First-principles data

At the r²SCAN level, substitutional Cr solute on the Pt site at a coherent (111) twin boundary in Pt (Fm3̄m) (remark: not checked against measurements) shows a segregation energy at the site closest to the fault plane (negative = bound) of 0.057 eV and a segregation energy at the lowest-energy site near the fault (negative = bound) of -0.024 eV.

At the r²SCAN (VASP) level, Mn substituting for In at an intrinsic stacking fault (ISF) on (111) in AsIn (F4̄3m) (net charge -1 e) (remark: not checked against measurements; uncertain by about 0.005 eV from the potential step across the fault) shows a dopant segregation energy at the site closest to the fault plane, taken from the side of the polar fault with the lower dopant energy, negative values meaning segregation is favored of 0.019 eV and a dopant segregation energy at the most favorable site near the fault, taken from the side of the polar fault with the lower dopant energy, negative values meaning segregation is favored of -0.001 eV.

At the r²SCAN level, Te on Ru's site at the coherent twin boundary on (10-11) in Ru (P63/mmc) (remark: not checked against measurements) shows a segregation energy E_seg at the fault-plane site with the smaller atomic volume, negative if segregation is favourable of -0.474 eV.

According to r²SCAN, Ta-site Zn at the energy barrier top for 1/2[11̄1] shear on (110) in Ta (Im3̄m) (remark: not checked against measurements) has a segregation energy at the site closest to the fault plane (negative = bound) of -0.130 eV and a Δγ per 1% of sites (dilute random solution estimate) of -3.2 mJ/m².

At the RPBE on rescaled r²SCAN geometries (VASP) level, C interstitial at the (111) coherent twin boundary in Au (Fm3̄m) (remark: not checked against measurements) shows a ΔE_seg, most favourable site in the fault, negative values favouring segregation of -0.069 eV.

At the PBEsol on r²SCAN geometries level, Cu substituting for Zn at an intrinsic stacking fault (ISF) on (111) in SZn (F4̄3m) (net charge -1 e) (remark: not checked against measurements) shows a dopant segregation energy at the site closest to the fault plane, taken from the side of the polar fault with the lower dopant energy, negative values meaning segregation is favored of 0.036 eV and a dopant segregation energy at the most favorable site near the fault, taken from the side of the polar fault with the lower dopant energy, negative values meaning segregation is favored of 0.001 eV.

According to BEEF-vdW on rescaled rev-vdW-DF2 geometries, substitutional Zr at the Si site 0.6 Å below the Co/Si-terminated CoSi(100) surface (remark: the same calculation in rev-vdW-DF2 missed its lab check on pure metals) has a segregation energy E_seg with respect to the same type of site at a depth of 4.4 Å (negative if this site is favoured) of -1.08 eV.

According to r²SCAN, substitutional Mn solute on the W site at a coherent (112) twin boundary in W (Im3̄m) (remark: not checked against measurements) has a segregation energy at the site closest to the fault plane (negative = bound) of -0.032 eV and a segregation energy at the lowest-energy site near the fault (negative = bound) of -0.254 eV.

According to r²SCAN+rVV10 on rescaled rev-vdW-DF2 geometries, the δ-Ni₂Si(100) slab in which one Ni atom 0.7 Å below the Ni-terminated surface is replaced by H (axes b < a < c, H sits at the side of the vacancy, whose formation is included) (remark: the same calculation in rev-vdW-DF2 missed its lab check on pure metals) has a segregation energy E_seg with respect to the same type of site at a depth of 3.8 Å (negative if this site is favoured) of -1.20 eV.

At the PBEsol on rescaled r²SCAN geometries (VASP) level, interstitial Cu at the (5,3) triple Shockley stacking fault on the (0001) plane of CSi (P6₃mc) (4H polytype, Zhdanov symbol read towards the Si-terminated face, charge state q = +1) (remark: not checked against measurements; uncertain by about 0.01 eV from the potential step across the fault) shows an E_seg to the most favorable site near the polar fault's center, referenced to the side where the guest is lower in energy (negative = binding) of 0.042 eV.

At the r²SCAN (VASP) level, substitutional As solute on the B site at a coherent (111) twin boundary in BP (F4̄3m) (ortho-twin, in the 0 charge state) (remark: not checked against measurements) shows a segregation energy at the site closest to the fault plane (negative = bound) of 0.181 eV, a segregation energy at the lowest-energy site near the fault (negative = bound) of -0.038 eV and a change in the fault energy per 1% of sites (of the B sites, estimated for a dilute random solution) of 9.2 mJ/m².

At the PBEsol on r²SCAN geometries level, substitutional Re solute on the Ag site at a coherent (111) twin boundary in Ag (Fm3̄m) (remark: not checked against measurements; this method finds another magnetic state) shows a segregation energy at the site closest to the fault plane (negative = bound) of 0.084 eV and a segregation energy at the lowest-energy site near the fault (negative = bound) of 0.035 eV.